When Zr8Rh3Ag [P4/mmm, No. 123] is calculated with r²SCAN, the per-atom electron population of the occupied Zr(4d) states is 3.0, the DOS-weighted average of E − E_F over occupied Zr 4d states is -1.75 eV, the per-atom electron population of the occupied Rh(4d) states is 8.3, the DOS-weighted average of E − E_F over occupied Rh 4d states is -3.03 eV, the per-atom electron population of the occupied Ag(4d) states is 9.7 and the DOS-weighted average of E − E_F over occupied Ag 4d states is -5.31 eV.

We ran r²SCAN on KPrP4O12 [P21, No. 4] and found that its per-atom electron population of the occupied O(2p) states is 5.0 and its occupied O 2p band center relative to the valence band maximum is -2.76 eV.

When Tl2SnTe5 [I4/mcm, No. 140] is calculated with r²SCAN+rVV10, the per-atom electron population of the occupied Tl(6s) states is 1.9, the DOS-weighted average of E − E_F over occupied Tl 6s states is -5.32 eV, the per-atom electron population of the occupied Tl(6p) states is 1.1, the per-atom electron population of the occupied Sn(5s) states is 1.4, the DOS-weighted average of E − E_F over occupied Sn 5s states is -8.26 eV and the per-atom electron population of the occupied Sn(5p) states is 2.2.

We ran r²SCAN on IrPtGa4 [I41/amd, No. 141] and found that its per-atom electron population of the occupied Ga(4p) states is 1.9 and its DOS-weighted average of E − E_F over occupied Ga 4p states is -4.11 eV.

When Y3Ru3Zn8 [Immm, No. 71] is calculated with r²SCAN, the per-atom electron population of the occupied Y(4d) states is 2.6, the DOS-weighted average of E − E_F over occupied Y 4d states is -2.26 eV, the per-atom electron population of the occupied Ru(4d) states is 7.6, the DOS-weighted average of E − E_F over occupied Ru 4d states is -2.33 eV, the per-atom electron population of the occupied Zn(3d) states is 9.9 and the DOS-weighted average of E − E_F over occupied Zn 3d states is -7.40 eV.

We ran r²SCAN on Ti5Al3 [Cmmm] and found that its per-atom electron population of the occupied Ti(3d) states is 3.0, its DOS-weighted average of E − E_F over occupied Ti 3d states is -1.34 eV, its per-atom electron population of the occupied Al(3p) states is 2.5 and its DOS-weighted average of E − E_F over occupied Al 3p states is -2.88 eV.

When BaAg4In4 [P42/nmc, No. 137] is calculated with r²SCAN, the per-atom electron population of the occupied Ba(5p) states is 6.0, the DOS-weighted average of E − E_F over occupied Ba 5p states is -14.14 eV, the per-atom electron population of the occupied Ag(4d) states is 9.8, the DOS-weighted average of E − E_F over occupied Ag 4d states is -5.16 eV, the per-atom electron population of the occupied In(5s) states is 1.3 and the DOS-weighted average of E − E_F over occupied In 5s states is -5.57 eV.

We ran r²SCAN on Ca3Ce2TiP6 [C2/m, No. 12] and found that its per-atom electron population of the occupied Ce(5d) states is 2.4, its per-atom electron population of the occupied Ce(4f) states is 1.0, its occupied Ce 4f band center relative to the valence band maximum is -0.70 eV, its per-atom electron population of the occupied Ti(3d) states is 2.6, its occupied Ti 3d band center relative to the valence band maximum is -1.95 eV and its per-atom electron population of the occupied P(3p) states is 4.1.